First-principles data

* intermetallic YRuGa (P-6m2, No. 187), neutral Y_{Ga} center, supercell size: 36 atoms, reference: pure elements: GGA-PBEsol defect formation energy 1.1 eV
* Rb2TaSCl5 (I4mm), neutral Cl vacancy (5-fold site), 36-atom cell, from the pure elements: r²SCAN defect formation energy 2.7 eV
* zirconium niobium carbide Zr₃NbC₄ (Cmmm, No. 65), neutral V_{C} center (next to 1 Nb and 5 Zr), supercell size: 32 atoms, reference: pure elements: MS-B86bl (remark: doubtful: it includes the strain energy of another functional's geometry) defect formation energy 0.9 eV
* BaZnGa (P-6m2), neutral Ga interstitial, 24-atom cell, from the pure elements: WC (remark: doubtful: it includes the strain energy of another functional's geometry) defect formation energy 0.2 eV
* intermetallic Au₅Ag₃In₆Sn₂ (Pmm2, No. 25), neutral V_{Sn} center (next to 1 Ag and 6 Au), supercell size: 32 atoms, reference: pure elements: GGA-PBEsol (remark: doubtful: this method may have relaxed the cell to another structure than the given one) defect formation energy 1.3 eV
* MgPt6Pd (Fm-3m), neutral Pd-on-Mg antisite, 32-atom cell, from the pure elements: GGA-PBEsol (remark: doubtful) defect formation energy 2.5 eV
* ordered In₀.₅Ga₀.₃₇₅Al₀.₁₂₅P (Pm, No. 6), neutral V_{Ga} center (site 2 of 3), supercell size: 32 atoms, reference: pure elements: PET-OMat-S (machine-learned potential) defect formation energy 4.0 eV
* AsTeY (P4/nmm, No. 129), neutral Y_{Te} center, supercell size: 48 atoms, reference: pure elements: r2SCAN+SOC (remark: doubtful: it includes the strain energy of another functional's geometry) defect formation energy 0.9 eV
* Ga6As5Sb (Pm), neutral Cu interstitial, 48-atom cell, from the pure elements: LDA (remark: doubtful: it includes the strain energy of another functional's geometry) defect formation energy 1.8 eV
* ordered MgS₀.₂₅Te₀.₇₅ (Pmm2, No. 25), neutral V_{Mg} center (next to 4 Te), supercell size: 32 atoms, reference: pure elements: HSE06 (remark: doubtful: it includes the strain energy of another functional's geometry) defect formation energy 4.5 eV
* potassium bismuthate (Pn-3, No. 201), neutral V_{K} center (3-fold site), supercell size: 60 atoms, reference: pure elements: GGA-PBEsol defect formation energy 4.4 eV
* ordered In₀.₄Ga₀.₆As₀.₈Sb₀.₂ (Cm, No. 8), neutral Cuᵢ center, supercell size: 30 atoms, reference: pure elements: r²SCAN defect formation energy 1.9 eV
* intermetallic Ag₃In₇Sn₂ (P3m1, No. 156), neutral Hᵢ center, supercell size: 36 atoms, reference: pure elements: PET-MAD-S 1.6 (machine-learned potential) defect formation energy 0.8 eV
* cesium hydride (P-6m2, No. 187), neutral V_{Cs} center, Cs-rich case, periodic cell with 36 atoms: r²SCAN defect formation energy 2.9 eV
* indium aluminum sulfide InAlS₃ (C2/m, No. 12), neutral Al_{In} center, supercell size: 30 atoms, reference: pure elements: rVV10 defect formation energy -1.2 eV
* iridium platinum germanide IrPt₃Ge₄ (Pm, No. 6), neutral V_{Pt} center (site 2 of 3), supercell size: 32 atoms, reference: pure elements: r2SCAN+SOC (remark: doubtful: it includes the strain energy of another functional's geometry) defect formation energy 1.3 eV
* titanium zirconium molybdenum carbide Ti₂Zr₂MoC₅ (R3m, No. 160), neutral V_{C} center (site 3 of 5), supercell size: 40 atoms, reference: pure elements: SG4 (remark: doubtful: it includes the strain energy of another functional's geometry) defect formation energy 0.9 eV
* intermetallic V₅W₁₁ (P4/mmm, No. 123), neutral v_{V} center (site 1 of 3), V-rich case, periodic cell with 32 atoms: r2SCAN+SOC defect formation energy 4.4 eV
* ordered AlP₀.₂₅As₀.₂₅Sb₀.₅ (I-4, No. 82), neutral V_{Al} center, supercell size: 40 atoms, reference: pure elements: LDA (remark: doubtful: it includes the strain energy of another functional's geometry) defect formation energy 3.7 eV
* intermetallic NbCuAl (I4mm, No. 107), neutral V_{Nb} center, supercell size: 27 atoms, reference: pure elements: SevenNet-l3i5 (machine-learned potential) defect formation energy 1.5 eV
* lanthanum cobalt palladium carbide La₂CoPdC (P4/mmm, No. 123), neutral Pd_{Co} center, supercell size: 30 atoms, reference: pure elements: r²SCAN defect formation energy -0.4 eV
* BaNpP2O8 (C2/c), neutral Ba vacancy, 48-atom cell, from the pure elements: HSE06 (remark: doubtful: it includes the strain energy of another functional's geometry) defect formation energy 11.2 eV
* Ta3Ru (Pm-3n), neutral N interstitial, 32-atom cell, Ta-rich: BLYP (remark: doubtful: it includes the strain energy of another functional's geometry) defect formation energy 0.9 eV
* yttrium zirconium antimonide YZrSb (I4/mmm, No. 139), neutral V_{Zr} center, supercell size: 30 atoms, reference: pure elements: r²SCAN defect formation energy 1.3 eV
* intermetallic ScNi₈Au₃ (R3m, No. 160), neutral V_{Au} center (next to 1 Au, 12 Ni and 3 Sc), supercell size: 36 atoms, reference: pure elements: r2SCAN+rVV10 (remark: doubtful: it includes the strain energy of another functional's geometry) defect formation energy 2.3 eV
* intermetallic PdAu₃Cu₂In₃ (P-62m, No. 189), neutral Au_{In} center, supercell size: 27 atoms, reference: pure elements: r²SCAN defect formation energy 0.1 eV
* intermetallic Zr₃Ti₂Pt₃ (P6₃/mcm, No. 193), neutral Zr_{Pt} center, supercell size: 32 atoms, reference: pure elements: PET-MAD-S 1.6 (machine-learned potential) defect formation energy 3.6 eV
* CdZnSSe (P3m1), neutral Se vacancy (site 1 of 4), 48-atom cell, from the pure elements: r²SCAN defect formation energy 2.3 eV
* titanium niobium carbide TiNb₅C₃ (R3, No. 146), neutral V_{C} center, supercell size: 36 atoms, reference: pure elements: SevenNet-0 (machine-learned potential) defect formation energy 1.8 eV
* intermetallic TaNb₁₄Rh (P4/mmm, No. 123), neutral V_{Nb} center (site 5 of 5), supercell size: 32 atoms, reference: pure elements: HSE06 (remark: doubtful: it includes the strain energy of another functional's geometry) defect formation energy 3.2 eV
* intermetallic Ca₃Ru₄Ga₄ (I-43m, No. 217), neutral V_{Ca} center, supercell size: 33 atoms, reference: pure elements: GGA-PBEsol defect formation energy 3.3 eV
* La₄SbSe₂Sn (P2/m, No. 10), neutral V_{La} center (next to 1 Sb, 3 Se and 2 Sn), supercell size: 32 atoms, reference: pure elements: GGA-PBEsol defect formation energy 3.9 eV